First-principles data

At the binary-encounter-Bethe (BEB) theory on Hartree-Fock orbitals with an ωB97M-V threshold level, gaseous SbH2Ph (name: dihydrido(phenyl)antimony) (remark: this method missed its lab check) shows a total electron-impact ionization cross section at the peak of 17.9 Å². At the binary-encounter-Bethe (BEB) theory on G0W0 levels//ωB97X-D3(BJ) level, gaseous IrFCl (name: chlorofluoroiridium) (remark: not checked against measurements) shows a total electron-impact ionization cross section at the peak of 10.0 Å² and a position of the maximum in the electron ionisation cross-section of 82 eV. At the binary-encounter-Bethe (BEB) theory on G0W0 levels//ωB97X-D3(BJ) level, gaseous [LiBr]2 (name: lithium bromide dimer) (remark: this method missed its lab check) shows a total electron-impact ionization cross section at the peak of 12.7 Å². At the binary-encounter-Bethe (BEB) theory on G0W0 levels//ωB97X-D3(BJ) level, gaseous Hf(NMe2)2(OMe) (name: bis(dimethylamido)(methoxo)hafnium) (remark: not checked against measurements) shows a total electron-impact ionization cross section at the peak of 28.2 Å² and a position of the maximum in the electron ionisation cross-section of 72 eV. At the binary-encounter-Bethe (BEB) theory on G0W0 levels//ωB97X-D3(BJ) level, gaseous IrCl3Br (name: bromotrichloroiridium) (remark: not checked against measurements; a ground state's spin is unsure) shows a total electron-impact ionization cross section at the peak of 20.2 Å² and a position of the maximum in the electron ionisation cross-section of 68 eV. According to binary-encounter-Bethe (BEB) theory on G0W0 levels//ωB97X-D3(BJ), gaseous GeCl4 (name: germanium tetrachloride) (remark: this method missed its lab check) has a total electron-impact ionization cross section at the peak of 15.9 Å². According to binary-encounter-Bethe (BEB) theory on Hartree-Fock orbitals with an ωB97M-V threshold, gaseous Mo(C2Me2)(CO)5 (name: (2-butyne)pentacarbonylmolybdenum) (remark: not checked against measurements) has a total electron-impact ionization cross section at the peak of 27.0 Å² and a position of the maximum in the electron ionisation cross-section of 85 eV. At the binary-encounter-Bethe (BEB) theory on G0W0 levels//ωB97X-D3(BJ) level, gaseous AuMe(C2H4) (name: (ethylene)(methyl)gold) (remark: not checked against measurements) shows a total electron-impact ionization cross section at the peak of 16.2 Å² and a position of the maximum in the electron ionisation cross-section of 72 eV. According to binary-encounter-Bethe (BEB) theory on Hartree-Fock orbitals with an ωB97M-V threshold, gaseous CI2 (name: diiodomethylene) (remark: this method missed its lab check) has a total electron-impact ionization cross section at the peak of 12.2 Å².